DFT results

Formula & Symmetry & Case & Theory & Maximum site-projected spin moment [Bohr magnetons] \\
\hline
FeNa2O4 & Cmcm & -2.4% biaxial (001) strain at constant perpendicular cell length & r2SCAN & 1.295 \\
Na2FeGeO4 & Pmn21 & - & PBE+U & 3.710 \\